Calculated properties

With LAK on r²SCAN geometries, we obtain for an O atom (bonded to 1 In and 2 Ga; 3.56 Å from the defect) at interstitial H (charge +1; as a hydroxyl; nearest metals Ga at 2.4 Å, Zn at 2.5 Å, Ga at 3.1 Å, Ga at 3.2 Å and Ga at 3.3 Å) in amorphous In-Ga-Zn oxide (In:Ga:Zn = 1:4:1) (remark: such values missed their lab check; a learned potential made the glass; includes a lasting rearrangement of the glass) a ¹⁷O C_Q of 5.41 MHz. Calculations on an O atom (bonded to 3 Ga at 1.80 to 2.06 Å) in amorphous Ga2O3 (defect-free, quenched sample 7) with HSE06 on r²SCAN geometries (remark: such values missed their lab check; a learned potential made the glass) yield a ¹⁷O C_Q of 5.54 MHz. With LAK on r²SCAN geometries, we obtain for an O atom (bonded to 4 Zn; 3.85 Å from the defect) at an O vacancy (charge 0; the missing O was bonded to 1 Ga and 2 Zn; nearest metals Ga at 1.5 Å, Zn at 1.7 Å, Zn at 2.2 Å, Zn at 3.1 Å and Zn at 3.2 Å) in a-InGaZnO (In:Ga:Zn = 1:1:4) (remark: such values missed their lab check; a learned potential made the glass; the sign means little, as η is near 1) a ¹⁷O C_Q of 1.90 MHz. Calculations on an O atom (bonded to 2 In and 1 Ga at 1.85 to 2.13 Å) in amorphous In-Ga-O with In:Ga = 3:1 (defect-free, quenched sample 5) with HSE06 on r²SCAN geometries (remark: such values missed their lab check; a learned potential made the glass) yield a ¹⁷O C_Q of 4.26 MHz. With r2SCAN, we obtain for an O atom (bonded to 2 In and 2 Zn at 2.00 to 2.19 Å) in amorphous In-Zn-O with In:Zn = 1:2 (defect-free, quenched sample 3) (remark: such values missed their lab check; a learned potential made the glass) a ¹⁷O C_Q of 2.75 MHz and a quadrupolar asymmetry parameter η_Q of 0.88. Calculations on an O atom (bonded to 2 In and 1 Ga at 1.86 to 2.14 Å) (the highest in coupling of 3 such) in a-InGaZnO (In:Ga:Zn = 2:3:1) (defect-free, quenched sample 3) with HSE06 on r²SCAN geometries (remark: such values missed their lab check; a learned potential made the glass) yield a ¹⁷O C_Q of 5.27 MHz. With HSE06 on r²SCAN geometries, we obtain for an O atom (bonded to 2 Ga and 1 Zn; 3.91 Å from the defect) at interstitial H (charge -1; as a hydroxyl; nearest metals Zn at 2.4 Å, Ga at 2.5 Å, Ga at 2.6 Å, Zn at 2.6 Å and Ga at 2.9 Å) in amorphous Ga-Zn-O with Ga:Zn = 1:1 (remark: such values missed their lab check; a learned potential made the glass; metals trap two of the electrons) a ¹⁷O C_Q of 5.47 MHz. Calculations on an O atom (bonded to 3 In at 2.07 to 2.22 Å) in amorphous In-Zn-O with In:Zn = 5:1 (defect-free, quenched sample 4) with r2SCAN (remark: such values missed their lab check; a learned potential made the glass) yield a ¹⁷O C_Q of 5.54 MHz and a quadrupolar asymmetry parameter η_Q of 0.45. Calculations on an O atom (bonded to 2 In and 1 Ga; 3.86 Å from the defect) at interstitial H (charge -1; as H on metal; nearest metals Zn at 1.7 Å, In at 2.0 Å, Ga at 3.0 Å, In at 3.3 Å and Zn at 3.4 Å) in a-InGaZnO (In:Ga:Zn = 3:2:1) with LAK on r²SCAN geometries (remark: such values missed their lab check; a learned potential made the glass; usually not the lowest form at this charge; includes a lasting rearrangement of the glass) yield a ¹⁷O C_Q of 4.47 MHz. With r2SCAN, we obtain for an O atom (bonded to 3 Ga at 1.85 to 1.97 Å) (the higher in coupling of 2 such) in amorphous Ga-Zn oxide (Ga:Zn = 2:1) (defect-free, quenched sample 3) (remark: such values missed their lab check; a learned potential made the glass) a ¹⁷O C_Q of 5.34 MHz and a quadrupolar asymmetry parameter η_Q of 0.34. With r2SCAN, we obtain for an O atom (bonded to 3 In; 3.37 Å from the defect) at interstitial H (charge -1; as a hydroxyl; nearest metals In at 2.6 Å, In at 2.7 Å, In at 2.7 Å, In at 2.7 Å and In at 2.9 Å) in amorphous In2O3 (a-In2O3) (remark: such values missed their lab check; a learned potential made the glass; it may ionize in a larger cell; metals trap two of the electrons, and in HSE06 such forms are almost never as stable as charge +1) a ¹⁷O C_Q of 5.49 MHz and a quadrupolar asymmetry parameter η_Q of 0.33. Calculations on an O atom (bonded to 1 In and 2 Ga; 2.63 Å from the defect) at interstitial H (charge -1; as a hydroxyl; nearest metals Ga at 2.5 Å, Ga at 2.5 Å, Ga at 2.5 Å, Ga at 2.6 Å and In at 2.8 Å) in amorphous In-Ga oxide (In:Ga = 1:2) with HSE06 on r²SCAN geometries (remark: such values missed their lab check; a learned potential made the glass; metals trap two of the electrons, and in HSE06 such forms are almost never as stable as charge +1; includes a lasting rearrangement of the glass) yield a ¹⁷O C_Q of 3.83 MHz. With r2SCAN, we obtain for an O atom (bonded to 1 In, 2 Ga and 1 Zn at 1.92 to 2.20 Å) in a-InGaZnO (In:Ga:Zn = 3:1:1) (defect-free, quenched sample 7) (remark: such values missed their lab check; a learned potential made the glass) a ¹⁷O C_Q of 3.53 MHz and a quadrupolar asymmetry parameter η_Q of 0.83. With LAK on r²SCAN geometries, we obtain for an O atom (bonded to 1 In, 1 Ga and 1 Zn; 3.95 Å from the defect) at an O vacancy holding one H (charge -1; as H on metal; the missing O was bonded to 1 Ga and 2 Zn; nearest metals Zn at 1.6 Å, Ga at 1.6 Å, Zn at 2.6 Å, Zn at 2.7 Å and Zn at 3.4 Å) in a-InGaZnO (In:Ga:Zn = 2:1:1) (remark: such values missed their lab check; a learned potential made the glass; it may ionize in a larger cell; metals trap two of the electrons, and in HSE06 such forms are almost never as stable as charge +1) a ¹⁷O C_Q of 4.82 MHz. With LAK on r²SCAN geometries, we obtain for an O atom (bonded to 3 In and 1 Ga; 2.87 Å from the defect) at an O vacancy with one H 4.3 Å away (charge -1; as H on metal; the missing O was bonded to 2 In and 1 Ga; the metals nearest to the vacant site are In at 1.8 Å, In at 2.0 Å, In at 2.2 Å, In at 2.3 Å and In at 3.8 Å) in amorphous In-Ga-O with In:Ga = 2:1 (remark: such values missed their lab check; a learned potential made the glass; it may ionize in a larger cell; metals trap two of the electrons, and in HSE06 such forms are almost never as stable as charge +1) a ¹⁷O C_Q of 3.71 MHz. Calculations on an O atom (bonded to 1 Ga and 3 Zn at 1.90 to 2.12 Å) in amorphous Ga-Zn oxide (Ga:Zn = 1:2) (defect-free, quenched sample 5) with r2SCAN (remark: such values missed their lab check; a learned potential made the glass; the sign means little, as η is near 1) yield a ¹⁷O C_Q of -3.25 MHz and a quadrupolar asymmetry parameter η_Q of 0.94.